Calculated properties

## tetragonal GeLi2PbSe4 [I-42m, no. 121]
PET-OMat-S (machine-learned potential) results
remark: without LO-TO splitting
highest zone-center phonon: 342 cm-1

## γ'-MoC [P63/mmc]
HISS results
remark: without LO-TO splitting
highest zone-center phonon: 748 cm-1